DFT results

LDA run on ErHg2In (space group Fm-3m), (111) surface finished: surface energy = 0.74 J m-2
PBEsol run on AsGeLiMgMn2 (001) (space group P4mm) finished: surface energy = 0.64 J m-2
r2SCAN+rVV10 run on Ag3CuSi2Te6 (-213) (space group P1) finished: surface energy = 0.38 J m-2
r2SCAN+rVV10 run on Se3TeZn4 (110) (space group P-43m) finished: surface energy = 0.50 J m-2
r2SCAN+rVV10 run on SbSn2 (02-21) (space group P-3m1) finished: surface energy = 0.58 J m-2
r2SCAN+U run on Mg8Mn2Ni3O13 (103) (space group P1) finished: surface energy = 1.03 J m-2
r2SCAN run on Be4Cu3Pt (103) (space group I4/mmm) finished: surface energy = 1.93 J m-2
r2SCAN run on Cu3S2Se2 (321) (space group I213) (remark: perhaps lowered by a distortion) finished: surface energy = 0.08 J m-2